{"formula": "In3 Te4", "sg": "Fd-3m, no. 227", "xc": "PBE", "lowest optical phonon at the zone centre (negative if imaginary) [cm⁻¹]": 21.99}
{"formula": "O3 Tl1 Y1", "sg": "R32, no. 155", "xc": "LDA", "lowest optical phonon at the zone centre (negative if imaginary) [cm⁻¹]": 109.1}
{"formula": "Si2N2O", "sg": "Cmc21", "case": "+3% biaxial strain in the (001) plane", "xc": "PBEsol", "lowest optical phonon at the zone centre (negative if imaginary) [cm⁻¹]": 188.6}
{"formula": "ordered ZnSe0.5Te0.5", "sg": "P3m1, no. 156", "case": "ε_biax = +3% in the (0001) plane", "xc": "PBEsol+D3", "lowest optical phonon at the zone centre (negative if imaginary) [cm⁻¹]": 38.21}